Calculated properties

At the PBEsol (partly with r²SCAN force constants) + T-matrix and Boltzmann transport level, a Sr-on-Si substitution in β-Si3N4 [P63/m, #176] (charge state -2, off-site Sr (interstitial–vacancy-like), free-carrier scattering neglected, defect concentration 1×10²⁰ cm⁻³) (remark: the same calculation in r2SCAN missed its lab check on dopants that give free carriers; the defect's scattering is probably a little low; this method makes the pure crystal's conductivity far too high) shows an average phonon-defect scattering rate at 2 THz due to force-constant changes only of 2.5 ns⁻¹, an average phonon-defect scattering rate at 3 THz due to force-constant changes only of 26 ns⁻¹, an average phonon-defect scattering rate at 4 THz due to force-constant changes only of 130 ns⁻¹, an average phonon-defect scattering rate at 6 THz due to force-constant changes only of 190 ns⁻¹, an average phonon-defect scattering rate at 8 THz due to force-constant changes only of 230 ns⁻¹ and an average phonon-defect scattering rate at 12 THz due to force-constant changes only of 190 ns⁻¹.

At the r²SCAN + T-matrix and Boltzmann transport level, C at an interstitial site in alpha-Al2O3 (q = -2, n_def = 1 × 10²⁰ cm⁻³, no scattering by free carriers) (remark: this method missed its lab check on dopants that give free carriers; the defect's scattering is probably a little low) shows an average phonon-defect scattering rate at 2 THz due to force-constant changes only of 2.5 ns⁻¹, an average phonon-defect scattering rate at 3 THz due to force-constant changes only of 21 ns⁻¹, an average phonon-defect scattering rate at 4 THz due to force-constant changes only of 190 ns⁻¹, an average phonon-defect scattering rate at 6 THz due to force-constant changes only of 210 ns⁻¹, an average phonon-defect scattering rate at 8 THz due to force-constant changes only of 190 ns⁻¹ and an average phonon-defect scattering rate at 12 THz due to force-constant changes only of 210 ns⁻¹.

According to HSE06 (partly with r²SCAN force constants) + T-matrix and Boltzmann transport, an Au-on-Ga substitution in beta-Ga2O3 [C2/m, #12] (octahedral Ga site, neutral charge state, defect concentration 1 × 10²⁰ cm⁻³) (remark: the same calculation in r2SCAN missed its lab check) has an average phonon-defect scattering rate at 1.5 THz due to force-constant changes only of 0.97 ns⁻¹, an average phonon-defect scattering rate at 2 THz due to force-constant changes only of 4.0 ns⁻¹, an average phonon-defect scattering rate at 3 THz due to force-constant changes only of 20 ns⁻¹, an average phonon-defect scattering rate at 4 THz due to force-constant changes only of 56 ns⁻¹ and an average phonon-defect scattering rate at 6 THz due to force-constant changes only of 63 ns⁻¹.

At the PBEsol (partly with r²SCAN force constants) + T-matrix and Boltzmann transport level, a Ga-on-Sn substitution in rutile SnO2 (q = +1, n_def = 1 × 10²⁰ cm⁻³, no scattering by free carriers) (remark: the same calculation in r2SCAN missed its lab check on dopants that give free carriers; the defect's scattering is probably a little low) shows an average phonon-defect scattering rate at 1.5 THz due to force-constant changes only of 3.3 ns⁻¹, an average phonon-defect scattering rate at 2 THz due to force-constant changes only of 16 ns⁻¹, an average phonon-defect scattering rate at 3 THz due to force-constant changes only of 85 ns⁻¹, an average phonon-defect scattering rate at 4 THz due to force-constant changes only of 78 ns⁻¹, an average phonon-defect scattering rate at 6 THz due to force-constant changes only of 90 ns⁻¹ and an average phonon-defect scattering rate at 8 THz due to force-constant changes only of 110 ns⁻¹.